Simulation summary

Within GLLB-SC, GaAl2N3 (Cm) (-3.6% uniaxial strain along [100]) is found to have a me* of 0.29 m₀. Within GLLB-SC, monoclinic ZrTiO4 (Cm, monoclinic) (-0.8% [010] uniaxial strain) (remark: doubtful) is found to have a me* of 5.70 m₀. monoclinic Sn4Se5S3 (Cm, monoclinic) was studied in LAK, where its me* equals 0.36 m₀. tetragonal SnGeSi14 (P-42m, tetragonal) was studied in vdW-DF-C09 (remark: doubtful: the gap is so narrow that the bands may be inverted), where its me* equals 0.27 m₀. monoclinic Sc2GaAl3N6 (Cm, monoclinic) was studied in GGA-PBEsol, where its me* equals 0.43 m₀. An ultrathin sheet of GaS was studied in GGA-PBEsol, where its me* equals 0.32 m₀. Within GGA-PBEsol, triclinic Ga2ScAlO6 (P1, triclinic) ((100) plane strained biaxially by +1.5%, remaining dimensions unchanged) is found to have a me* of 0.34 m₀. Within LDA (VWN), a sheet of LaYGeI2 (+0.75% biaxial strain in its plane) is found to have a me* of 0.25 m₀. Within PBEsol+D3, monoclinic Al6P3As2Sb (Cm, monoclinic) (remark: doubtful) is found to have a me* of 0.31 m₀. Within PBE+D3(BJ), bayerite H3AlO3 (P21/c, monoclinic) is found to have a me* of 0.43 m₀. matlockite-type SrFCl (P4/nmm) was studied in optB88-vdW, where its me* equals 0.39 m₀. WMoO6 (Pm) (+3% biaxial strain in the (001) plane) was studied in rVV10 (remark: doubtful), where its me* equals 1.29 m₀. Within GGA-PBE, orthorhombic Ge2N2O (Cmc21, orthorhombic) (+1% equibiaxial strain in (001)) is found to have a me* of 0.31 m₀. Within GGA-PBE, monoclinic SnGe3Si2N8 (Pm, monoclinic) (under +4.5% shear between [010] and [001]) is found to have a me* of 0.29 m₀. Within r²SCAN, monoclinic Mg3Zn5O8 (Pm, monoclinic) (uniaxially strained by +2% along [001], zero transverse strain) is found to have a me* of 0.27 m₀. anti-CdCl2-type Cs2O (external pressure of 6 GPa) was studied in GGA-PBE, where its me* equals 0.34 m₀. Within LDA, an ultrathin sheet of Zr2Se3S (both in-plane lattice constants changed by +3%) is found to have a me* of 0.42 m₀. HfSn2SiO8 (Cmm2) (-2.25% uniaxial strain along [010]) was studied in GGA-PBEsol, where its me* equals 0.32 m₀. WS3 (P-421m) was studied in rev-vdW-DF2, where its me* equals 1.38 m₀. Within r²SCAN, tetragonal Hf2NbTiO8 (I-42m, tetragonal) is found to have a me* of 2.35 m₀. Within GGA-PBEsol, MgZnSnO4 (Imma) (at 3 GPa) is found to have a me* of 0.28 m₀. Within LDA, GeSi3O8 (P3) (+1.6% uniaxial strain along [0001], other dimensions held) is found to have a me* of 1.25 m₀. Within LDA, rhombohedral YScBi2O6 (R3, rhombohedral) is found to have a me* of 0.96 m₀. nitratine (NaNO3) (R-3c) (+1% uniaxial strain along [11-20]) was studied in r²SCAN, where its me* equals 2.52 m₀.